DFT results

When SrBaHf2O6 in P4/mmm is calculated with DFT-r2SCAN, the average electron effective mass is 0.49 m_0. When ZrSiO4 in P4/nbm (+3% shear strain between [100] and [001]) is calculated with DFT-PBE (remark: doubtful), the average electron effective mass is 2.08 m_0. We ran DFT-r2SCAN on PbZrO₂Se in P4/mmm, tetragonal (6 GPa) and found that its average electron effective mass is 0.14 m_0. We ran DFT-PBE on In2GaAl3N6 in P3m1 (at 10 GPa) and found that its average electron effective mass is 0.20 m_0. When Ge₂Si in I4̄m2, tetragonal is calculated with rev-vdW-DF2, the average electron effective mass is 0.12 m_0. When BaCaSn₂O₆ in P4/mmm, tetragonal (lattice parameters set to SrCaSn₂O₆ values) is calculated with DFT-PBE, the average electron effective mass is 0.19 m_0. When tantalum pentoxide (Ta₂O₅) in Cmmm, orthorhombic ((100)-plane biaxial strain: -1%) is calculated with DFT-PBEsol (remark: doubtful), the average electron effective mass is 0.40 m_0. We ran DFT-PBEsol on Y3Sc2InN6 in Cm (-2.25% biaxial strain in the (010) plane) and found that its average electron effective mass is 0.34 m_0.